DFT results

| crystal | space group | system | functional | remark | result |
|---|---|---|---|---|---|
| ordered Na0.5Li0.5MgVO4 | Amm2, orthorhombic | - | rSCAN | doubtful | hole mass (harmonic mean over directions) 2.529 m_e |
| ordered W0.5Mo0.5Se1.5Te0.5 | Pmc21, orthorhombic | - | GLLB-SC | - | hole mass (harmonic mean over directions) 1.026 m_e |
| plumbous iodide | Cmce, orthorhombic | two-dimensional (2D) nanosheet, layer count 4 | rev-vdW-DF2 | - | hole mass (harmonic mean over directions) 0.917 m_e |
| In2GaSc3N6 | P31m, trigonal | - | rVV10 | - | hole mass (harmonic mean over directions) 1.477 m_e |
| ZrSn3S8 | P-3m1, trigonal | - | PBE+D3(BJ) | - | hole mass (harmonic mean over directions) 0.450 m_e |
| ordered K2LiAs0.5P0.5 | Amm2, orthorhombic | - | DFT (LDA) | - | hole mass (harmonic mean over directions) 2.400 m_e; energy of mixing from K2LiAs and K2LiP in the Cmcm structure 0.417 meV/atom; highest zone-centre vibration of the computed cell 531.4 cm⁻¹ |
| ordered ZnSi0.5Ge0.5N2 | Pc, monoclinic | - | GLLB-SC | doubtful | hole mass (harmonic mean over directions) 1.170 m_e |
| Al6As2PSb3 | Cm | - | DFT-PBE | - | hole mass (harmonic mean over directions) 0.198 m_e; shear modulus (Hill average) 34.00 GPa; Young's modulus (Hill average) 85.28 GPa; highest zone-centre vibration of the computed cell 385.5 cm⁻¹; energy of mixing from Al2AsSb and Al2PSb in the R3m structure -0.445 meV/atom |
| BaSrZrTiO6 | F-43m | - | rSCAN | - | hole mass (harmonic mean over directions) 1.234 m_e |
| ordered Cd0.75Hg0.25Se0.25Te0.75 | Cm, monoclinic | - | DFT-r2SCAN | - | hole mass (harmonic mean over directions) 0.174 m_e; energy of mixing from Cd4SeTe3 and Hg4SeTe3 in the Cm structure 2.720 meV/atom |
| CdSnS2 | R3m, rhombohedral | - | PBE+D3 | - | hole mass (harmonic mean over directions) 0.420 m_e |
| 1T-SnSSe | - | - | DFT (LDA) | doubtful | hole mass (harmonic mean over directions) 0.634 m_e |
| CaCdZn2O4 | Amm2, orthorhombic | - | DFT-PBE | - | hole mass (harmonic mean over directions) 0.645 m_e |
| LaY2NbO7 | Cmcm, orthorhombic | - | DFT-PBEsol | - | hole mass (harmonic mean over directions) 1.918 m_e |
| copper monoiodide | P4/nmm, tetragonal | two-dimensional (2D) nanosheet, layer count 2 | DFT (LDA) | - | hole mass (harmonic mean over directions) 0.566 m_e |
| ordered PbS0.5Se0.25Te0.25 | C2/m, monoclinic | - | PW91 | doubtful | hole mass (harmonic mean over directions) 0.127 m_e |